Computed values

Q: What does DFT-r2SCAN give for GaNi2As (P2_1/c)?
A: The density is 8.11 g/cm³, the energy above competing phases is 26 meV/atom, the cohesive energy is 4.09 eV/atom and the states at Fermi level is 0.31 per eV per atom.

Q: What does DFT-r2SCAN give for SnNiY (Pnma)?
A: The density is 7.28 g/cm³, the energy above competing phases is -40 meV/atom, the cohesive energy is 4.72 eV/atom and the states at Fermi level is 0.52 per eV per atom.

Q: What does r2SCAN+U give for Cu3K2Ge5O14 (P-1)?
A: The density is 4.37 g/cm³ and the energy above competing phases is 16 meV/atom.

Task: estimate the DFT-r2SCAN result for GaCaAs (Pnma).
Answer: density 4.38 g/cm³, energy above competing phases 22 meV/atom, cohesive energy 3.53 eV/atom and states at Fermi level 0.08 per eV per atom

Q: What does DFT-r2SCAN give for GaMn3 (I4/mmm)?
A: The density is 6.73 g/cm³, the energy above competing phases is -32 meV/atom, the cohesive energy is 3.29 eV/atom and the states at Fermi level is 0.62 per eV per atom.
As measured, it has a density of 7184 kg/m³, or 7.184 g/cm³ (tetragonal, 300 K, from X-ray cell).

Task: estimate the DFT-r2SCAN result for half-Heusler TiPtSn (F-43m).
Answer: density 10.13 g/cm³, energy above competing phases -257 meV/atom and cohesive energy 5.45 eV/atom

Q: What does r2SCAN+rVV10 give for Cu(CO3)(OH) (P6_3/m)?
A: The density is 2.44 g/cm³, the energy above competing phases is 96 meV/atom and the cohesive energy is 4.65 eV/atom.

Task: estimate the DFT-r2SCAN result for CuY3GeSe7 (P6_3).
Answer: density 5.63 g/cm³, energy above competing phases 11 meV/atom and cohesive energy 4.64 eV/atom
Experiment gives it a density of 5.773 g/cm³ (hexagonal, calculated from X-ray cell).

Q: What does DFT-r2SCAN give for Gd4Te7 (P-42m)?
A: The density is 7.42 g/cm³, the energy above competing phases is 28 meV/atom, the cohesive energy is 4.39 eV/atom and the states at Fermi level is 0.13 per eV per atom.

Q: What does r2SCAN+U give for Cr2Sc4O9 (P-3c1)?
A: The density is 4.29 g/cm³.

Task: estimate the DFT-r2SCAN result for Ni7Fe (P4/mmm).
Answer: density 9.08 g/cm³, energy above competing phases 12 meV/atom, cohesive energy 4.71 eV/atom and states at Fermi level 1.02 per eV per atom

Q: What does DFT-r2SCAN give for SrSi2 (P4_332)?
A: The density is 3.41 g/cm³, the energy above competing phases is -31 meV/atom, the cohesive energy is 4.13 eV/atom and the states at Fermi level is 0.11 per eV per atom.
Measurements on it find a density of 3.35 g/cm³ (cubic).